First-principles data

Calculations on Ba2GeSi3O10 [P21] with r²SCAN yield a vibrational Helmholtz free energy at 50 K of 83 meV per atom, a vibrational Helmholtz free energy at 100 K of 81 meV per atom, a vibrational Helmholtz free energy at 200 K of 70 meV per atom, a vibrational Helmholtz free energy at 298 K of 53 meV per atom, a vibrational Helmholtz free energy at 600 K of -32 meV per atom and a vibrational Helmholtz free energy at 1000 K of -197 meV per atom.
Calculations on BaLa2Se4 [I-42d] with r2SCAN+rVV10 yield a vibrational Helmholtz free energy at 50 K of 21 meV per atom, a vibrational Helmholtz free energy at 100 K of 15 meV per atom, a vibrational Helmholtz free energy at 200 K of -11 meV per atom, a vibrational Helmholtz free energy at 298 K of -48 meV per atom, a vibrational Helmholtz free energy at 600 K of -207 meV per atom and a vibrational Helmholtz free energy at 1000 K of -478 meV per atom.
With r2SCAN+U, we obtain for FeGaMgO4 [Imma, orthorhombic] a vibrational Helmholtz free energy at 50 K of 71 meV per atom, a vibrational Helmholtz free energy at 100 K of 70 meV per atom, a vibrational Helmholtz free energy at 200 K of 64 meV per atom, a vibrational Helmholtz free energy at 298 K of 51 meV per atom, a vibrational Helmholtz free energy at 600 K of -25 meV per atom and a vibrational Helmholtz free energy at 1000 K of -180 meV per atom.
Calculations on delafossite copper gallium oxide [R-3m, rhombohedral] with r²SCAN yield a vibrational Helmholtz free energy at 50 K of 65 meV per atom, a vibrational Helmholtz free energy at 100 K of 63 meV per atom, a vibrational Helmholtz free energy at 200 K of 53 meV per atom, a vibrational Helmholtz free energy at 298 K of 36 meV per atom, a vibrational Helmholtz free energy at 600 K of -53 meV per atom and a vibrational Helmholtz free energy at 1000 K of -227 meV per atom.
With r²SCAN, we obtain for Ag2GaS3 [Cc, monoclinic] a vibrational Helmholtz free energy at 50 K of 32 meV per atom, a vibrational Helmholtz free energy at 100 K of 26 meV per atom, a vibrational Helmholtz free energy at 200 K of 4 meV per atom, a vibrational Helmholtz free energy at 298 K of -28 meV per atom, a vibrational Helmholtz free energy at 600 K of -170 meV per atom and a vibrational Helmholtz free energy at 1000 K of -417 meV per atom.
Calculations on double perovskite MnNiO6Tb2 with r2SCAN+U yield a vibrational Helmholtz free energy at 50 K of 65 meV per atom, a vibrational Helmholtz free energy at 100 K of 63 meV per atom, a vibrational Helmholtz free energy at 200 K of 55 meV per atom, a vibrational Helmholtz free energy at 298 K of 39 meV per atom, a vibrational Helmholtz free energy at 600 K of -47 meV per atom and a vibrational Helmholtz free energy at 1000 K of -216 meV per atom.
Calculations on Ba2FeInO5 [Imma, orthorhombic] with r2SCAN+U yield a vibrational Helmholtz free energy at 50 K of 50 meV per atom, a vibrational Helmholtz free energy at 100 K of 47 meV per atom, a vibrational Helmholtz free energy at 200 K of 33 meV per atom, a vibrational Helmholtz free energy at 298 K of 10 meV per atom, a vibrational Helmholtz free energy at 600 K of -101 meV per atom and a vibrational Helmholtz free energy at 1000 K of -304 meV per atom.
With r²SCAN, we obtain for strontium metatantalate (SrTa2O6) [C2/m, monoclinic] a vibrational Helmholtz free energy at 50 K of 67 meV per atom, a vibrational Helmholtz free energy at 100 K of 65 meV per atom, a vibrational Helmholtz free energy at 200 K of 54 meV per atom, a vibrational Helmholtz free energy at 298 K of 35 meV per atom, a vibrational Helmholtz free energy at 600 K of -57 meV per atom and a vibrational Helmholtz free energy at 1000 K of -234 meV per atom.
Calculations on Co3Cr4LaO12 [Im-3, cubic] with r2SCAN+U yield a vibrational Helmholtz free energy at 50 K of 73 meV per atom, a vibrational Helmholtz free energy at 100 K of 72 meV per atom, a vibrational Helmholtz free energy at 200 K of 66 meV per atom, a vibrational Helmholtz free energy at 298 K of 53 meV per atom, a vibrational Helmholtz free energy at 600 K of -20 meV per atom and a vibrational Helmholtz free energy at 1000 K of -173 meV per atom.
With r²SCAN, we obtain for magnesia (MgO) [Ibam, orthorhombic] a vibrational Helmholtz free energy at 50 K of 75 meV per atom, a vibrational Helmholtz free energy at 100 K of 75 meV per atom, a vibrational Helmholtz free energy at 200 K of 70 meV per atom, a vibrational Helmholtz free energy at 298 K of 59 meV per atom, a vibrational Helmholtz free energy at 600 K of -9 meV per atom and a vibrational Helmholtz free energy at 1000 K of -154 meV per atom.
Calculations on spinel cadmium indium sulfide with r²SCAN yield a vibrational Helmholtz free energy at 50 K of 34 meV per atom, a vibrational Helmholtz free energy at 100 K of 30 meV per atom, a vibrational Helmholtz free energy at 200 K of 11 meV per atom, a vibrational Helmholtz free energy at 298 K of -18 meV per atom, a vibrational Helmholtz free energy at 600 K of -149 meV per atom and a vibrational Helmholtz free energy at 1000 K of -382 meV per atom.
With r²SCAN, we obtain for B2LaRh3 [P6/mmm, hexagonal] a vibrational Helmholtz free energy at 50 K of 43 meV per atom, a vibrational Helmholtz free energy at 100 K of 40 meV per atom, a vibrational Helmholtz free energy at 200 K of 24 meV per atom, a vibrational Helmholtz free energy at 298 K of -2 meV per atom, a vibrational Helmholtz free energy at 600 K of -120 meV per atom and a vibrational Helmholtz free energy at 1000 K of -335 meV per atom.